First-principles data

Task: estimate the hybrid DFT (HSE06) result for Zn on Si's site next to interstitial Ni in diamond cubic Si (Fd-3m) (in its lowest form at each charge).
Answer: E_f(strained) − E_f(unstrained) for q = -1 at EF = E_VBM, hydrostatic ΔV/V0 = -1.5% 79 meV, E_f(strained) − E_f(unstrained) for q = -1 at EF = E_VBM, hydrostatic ΔV/V0 = +1.5% -79 meV, change in defect formation energy at -2% biaxial strain in the (001) plane, most favorable orientation, charge state -1, Fermi level at the VBM -25 meV, change in defect formation energy at +2% biaxial strain in the (001) plane, most favorable orientation, charge state -1, Fermi level at the VBM -336 meV, formation energy at -1% strain under [110] uniaxial stress relative to the unstrained crystal, charge state -1, energetically most favourable orientation, Fermi level at the valence band maximum -90 meV and formation energy at +1% strain under [110] uniaxial stress relative to the unstrained crystal, charge state -1, energetically most favourable orientation, Fermi level at the valence band maximum -94 meV

Task: estimate the ωB97M-V/SMD//B3LYP-D4 result for the intermediate in the aqueous cleavage of the Si-O bond of Si(CH=CH2)(CH3)2-OSiH3 (a cluster model of a silylated oxide or low-k film) by F⁻ (3 further explicit waters, etchant at 1 mol/L, associative path; at this point: adduct).
Answer: WBI(Si–O_leaving) 0.47, intrinsic atomic orbital partial charge on the central silicon atom 1.52 e, q_IAO(leaving O) -1.01 e and Wiberg bond index of the newly formed Si–F bond 0.33

Q: What does G0W0@ωB97X-D3(BJ)//ωB97X-D3(BJ) give for gaseous MgCp(OtBu) (name: (tert-butoxo)(cyclopentadienyl)magnesium) (remark: not checked against measurements)?
A: The binding energy of occupied level 2 counted down from the HOMO, degenerate levels counted once is 9.3 eV, the binding energy of occupied level 3 counted down from the HOMO, degenerate levels counted once is 11.9 eV, the binding energy of occupied level 4 counted down from the HOMO, degenerate levels counted once is 12.7 eV, the binding energy of occupied level 5 counted down from the HOMO, degenerate levels counted once is 12.7 eV, the binding energy of occupied level 6 counted down from the HOMO, degenerate levels counted once is 13.3 eV and the binding energy of occupied level 7 counted down from the HOMO, degenerate levels counted once is 13.6 eV.

Q: What does rev-vdW-DF2 on r2SCAN+rVV10 geometries give for a single H atom on freestanding 1L h-BN with one V_B defect (remark: r2SCAN+rVV10 missed the one such barrier measured; the top is no saddle, but the path's highest minimum; partly strain, at r2SCAN+rVV10's lattice constant)?
A: The energy at the translocation transition state referenced to the gas-phase atom is -5.09 eV, the energy at the penetration saddle point, ½ H2 reference is -2.67 eV and the ETS for crossing the sheet vs an adatom on the pristine sheet is -5.02 eV.

Task: estimate the TASK on r2SCAN geometries result for GaAlAs2:Si (P-4m2, 6.25% of As sites, [Si] = 1.4×10²¹ cm⁻³) (ordered alloy, periodic array of neutral dopants, at the undoped r2SCAN lattice, no spin-orbit coupling) (remark: not checked against measurements).
Answer: distance of EF below the VB edge 0.236 eV and depth of the Fermi level below the CBM 2.126 eV

Q: What does HSE06 on r2SCAN geometries give for an O atom (bonded to 1 In, 1 Ga and 2 Zn; 3.98 Å from the defect) at an O vacancy with one H 2.3 Å away (charge -1; as H on metal; the missing O was bonded to 3 In and 1 Ga; the metals nearest to the vacant site are In at 1.9 Å, In at 1.9 Å, Ga at 2.1 Å, In at 2.6 Å and Ga at 3.6 Å) in amorphous InGaZnO4 (remark: such values missed their lab check; a learned potential made the glass; it may ionize in a larger cell; metals trap two of the electrons, and in HSE06 such forms are almost never as stable as charge +1)?
A: The C_Q (e²qQ/h) of ¹⁷O is 2.33 MHz.

Task: estimate the binary-encounter-Bethe (BEB) theory on G0W0 levels//ωB97X-D3(BJ) result for gaseous WSF2 (name: difluorosulfidotungsten) (remark: not checked against measurements).
Answer: total ionization cross section at an incident electron energy of 70 eV 10.8 Å², total ionization cross section at an incident electron energy of 100 eV 10.7 Å², total ionization cross section at an incident electron energy of 200 eV 8.76 Å², total ionization cross section at an incident electron energy of 500 eV 5.33 Å² and total ionization cross section at an incident electron energy of 1000 eV 3.29 Å²

Q: What does rev-vdW-DF2//r2SCAN+rVV10 give for NH2 adsorbed on hydroxylated tetragonal SrTiO3(001), SrO-ended, with 3.3 OH that bridge two Sr and 3.3 lattice OH per nm² (coverage 0.83 per nm², intact) (remark: not checked against measurements; the real surface's reconstruction is left out; the surface is metastable, as it has a lower form)?
A: The adsorption energy (negative if bound) is -0.75 eV.

Q: What does PBEsol + defect scattering theory give for P on Al's site near Al on Ru's site in RuAl (Pm-3m) (remark: not checked against measurements)?
A: The residual resistivity per atomic percent in the dilute limit is 9.41 μΩ cm per at.%.

Q: What does r2SCAN molecular dynamics give for the recoil ejection of Br from the surface of surface obtained by adding 4.8 Br atoms per nm² to bare Al(111) (kick along the outward normal to the Br atom, which has 1 Br-Al bond to the surface and is outermost, 0.83 nm² cell at 0 K, one trajectory after a recoil of 3.912 eV, the departing fragment being the kicked atoms with any ligands that hung on them, less any that have broken away)?
A: The sphere-projected magnetic moment of the leaving fragment at 16.99 fs is 0.00 μB, the sphere-projected magnetic moment of the leaving fragment at 36.05 fs is 0.00 μB, the sphere-projected magnetic moment of the leaving fragment at 57.65 fs is 0.00 μB, the sphere-projected magnetic moment of the leaving fragment at 81.03 fs is 0.00 μB, the sphere-projected magnetic moment of the leaving fragment at 108.3 fs is 0.06 μB and the sphere-projected magnetic moment of the leaving fragment at 143.36 fs is 0.08 μB.

Task: estimate the hybrid DFT (HSE06) result for an O vacancy in the interfacial region of orthorhombic Hf0.5Zr0.5O2(100) on amorphous Al2O3 (5.9 Å into the orthorhombic Hf0.5Zr0.5O2 from interface 1, at a site bonded to 1 Hf + 2 Zr) (remark: one site in one model).
Answer: net spin polarization N↑ − N↓ in charge state -1 1 μB, closest Hf···Zr approach across the vacancy at charge state -1 3.39 Å and largest Hirshfeld atomic magnetic moment, on Zr, in charge state -1 0.36 μB

Task: estimate the r2SCAN on HSE06 geometries result for a hydrogen–nitrogen defect pair (H_i–N_B) in h-boron nitride (P63/mmc, #194) (at the measured lattice, charge 0, spin 1/2, about Cs symmetry, nucleus: H with 1 N at 1.00 Å, part of the defect, 1.99 Å from the atom with the most spin).
Answer: A_iso(¹H) 6.74 MHz, T(¹H) (A∥ = A_iso + 2T) 6.42 MHz and ∫(ρ↑ − ρ↓) dV over the atom's Voronoi cell 0.011 electrons

Q: What does PBE0-D3(BJ) on r2SCAN+rVV10 geometries give for the reaction Si-O + HBr → Si-Br + H-O of one molecule with one Si-O bond in amorphous SiO2 with one OH group to six Si (modelled as Si36O75H6) (at one 1.61 Å bond picked for a low product, with the attacked Si bonded to 4 O, and the leaving O to 2 Si at an angle of 141° to the bond) (remark: not checked against measurements; the glass is a bond-switching model)?
A: The relative energy ΔE of the reactant complex (free gas + empty glass = 0) is -0.17 eV.

Q: What does DFT (r2SCAN) give for interstitial H at the threading screw (c-type) dislocation in ZnO (P63mc) (Burgers vector [0001], line along [0001], lowest core structure found, one defect per 10.4 Å of line)?
A: The shortest interatomic distance to H at the core in charge state +1 is 1.03 Å, the net atomic charge of H at the dislocation core from Löwdin population analysis, charge state +1 is 0.34 e, the distance of the lowest-energy site from the dislocation core centre, charge state +1 is 0.2 Å and the Voronoi excess volume, before segregation, of its most favourable core site at charge +1 is 1.8 %.

Task: estimate the DFT (r2SCAN) result for an In atom (bonded to 5 O; 3.58 Å from the defect) at an O vacancy holding one H (charge -1; as H on metal; the missing O was bonded to 2 In and 2 Zn; nearest metals In at 1.9 Å, Zn at 2.1 Å, Zn at 2.1 Å, In at 2.2 Å and Zn at 3.5 Å) in amorphous indium zinc oxide with an atomic In:Zn ratio of 1:2 (remark: not checked against measurements; a learned potential made the glass; it may ionize in a larger cell; metals trap two of the electrons, and in HSE06 such forms are almost never as stable as charge +1; without the cell's charged background, about 0.2 eV higher per unit of positive charge; with the core hole its sign may differ).
Answer: In 1s binding energy shift without final-state effects, relative to the In average in the defect-free film 0.31 eV and initial-state contribution to the In 1s binding energy shift, referenced to the same atom with no defect present 0.06 eV

Q: What does HISS give for interstitial gallium near the interface between amorphous Al2O3 and the underlying amorphous InGa3Zn2O8 (2.3 Å into the amorphous InGa3Zn2O8 from interface 1, bonded to 4 O at charge +3, Fermi level at the VBM of amorphous InGa3Zn2O8, against α-Ga) (remark: one site in one model; includes a wider rearrangement of the stack; not converged with the cell's size; an unsure charge correction; a hybrid's energy for a metal is a doubtful reference; not checked against measurements)?
A: The E^f (q = +3) is -11.04 eV.

Q: What does LDA on r2SCAN+rVV10 geometries give for the Mo(110)/w-Al0.67Sc0.33N(0001)/Mo(110) capacitor in short circuit (8 cation planes thick, ordered alloy with zigzag chains of the rarer cation, bcc Mo strained to fit the film, abrupt single-domain model, with Ru in place of the metal of the electrode's first plane at its top interface, polarized away from the top interface) (remark: the same calculation in HSE06 missed its lab check; an electrode reconstructed)?
A: The electron Schottky barrier height with polarization pointing away from the interface is 1.26 eV, the electron SBH at the interface on the head side of the polarization vector is 1.04 eV, the φBp at the interface where P points from the electrode into the film is 1.46 eV and the φBp at the interface where P points from the film into the electrode is 1.68 eV.

Q: What does LAK on r2SCAN geometries give for an O atom (bonded to 2 Ga and 1 Zn; 2.87 Å from the defect) at interstitial H (charge +1; as a hydroxyl; nearest metals Ga at 2.4 Å, Zn at 2.4 Å, Ga at 3.0 Å, Zn at 3.1 Å and Zn at 3.5 Å) in amorphous Ga-Zn oxide (Ga:Zn = 1:1) (remark: such values missed their lab check; a learned potential made the glass)?
A: The C_Q (e²qQ/h) of ¹⁷O is 4.90 MHz.

Q: What does r2SCAN+rVV10 give for the reaction O-Sb(NMe2)2* + H2S → O-Sb(NMe2)(SH)* + HNMe2 (co-reactant's ligand exchange; following O-H* + Sb(NMe2)3 → O-Sb(NMe2)2* + HNMe2; the grafted Sb is bonded to one O of the surface) on hydroxylated (101) surface of α-cristobalite SiO2, 4.9 OH nm⁻², all single silanols (1.63 nm² cell)?
A: The d_Sb-S (new bond, final state) is 2.44 Å.

Task: estimate the RPBE ΔSCF on r2SCAN+rVV10 geometries result for an Al atom (in C2H6Al; bonded to 2 C, and to 3 Cu of the surface) of the adsorbed product of the step AlHMe2 → AlMe2* + H* on clean Cu(111) (coverage 1.14 per nm²) (remark: not checked against measurements; the product may have lower forms).
Answer: core-level Al 2p3/2 binding-energy shift (relative to Al bonded to H and 2 C in gaseous AlHMe2, after adding the adsorbate-free surface's work function) -2.62 eV

Q: What does DFT (r2SCAN) give for a Ga atom (bonded to 4 O; 3.25 Å from the defect) at an O vacancy (charge 0; the missing O was bonded to 2 Ga and 1 Zn; nearest metals Ga at 1.7 Å, Ga at 1.7 Å, Zn at 2.8 Å, Ga at 3.2 Å and Ga at 3.3 Å) in amorphous 1:3:2 indium-gallium-zinc oxide (remark: not checked against measurements; a learned potential made the glass; with the core hole its sign may differ)?
A: The Ga 1s binding energy shift without final-state effects, relative to the Ga average in the defect-free film is -0.19 eV and the initial-state contribution to the Ga 1s binding energy shift, referenced to the same atom with no defect present is 0.07 eV.

Task: estimate the LDA on r2SCAN+rVV10 geometries result for a capacitor at V = 0 (film: wurtzite ZnO (0001), both electrodes: ZrN (111) with N termination) (8 cation planes thick, rock-salt ZrN strained to fit the film, abrupt single-domain model) (remark: the same calculation in r2SCAN+rVV10 missed its lab check; carriers spilled into the film in r2SCAN+rVV10, so barriers and fields reflect a pinned band edge, not the interface; includes any change in the interface's bonding).
Answer: electron barrier change ΔΦn upon polarization switching (away from the electrode minus toward it) 1.20 eV

Q: What does DFT (r2SCAN) give for an In atom (bonded to 6 O; 2.58 Å from the defect) at an O vacancy holding one H (charge -1; as H on metal; the missing O was bonded to 1 In and 2 Ga; nearest metals Ga at 1.6 Å, In at 1.7 Å, Ga at 2.1 Å, In at 3.5 Å and In at 3.6 Å) in amorphous In-Ga-Zn oxide (In:Ga:Zn = 4:1:1) (remark: such values missed their lab check, which had only other elements; a learned potential made the glass; it may ionize in a larger cell; metals trap two of the electrons, and in HSE06 such forms are almost never as stable as charge +1)?
A: The ¹¹⁵In nuclear quadrupole coupling constant (C_Q) is -164 MHz and the quadrupolar asymmetry parameter ηQ is 0.39.

Q: What does r2SCAN+rVV10//rev-vdW-DF2 give for the reaction Me-amd* + O* → CH3NC(CH3)NCH2* + OH* on the (0001) facet of cobalt (Me-amd: N,N'-dimethylacetamidinate) (remark: the same calculation in rev-vdW-DF2 missed its lab check)?
A: The reaction barrier referenced to the separately adsorbed reactants is 1.23 eV.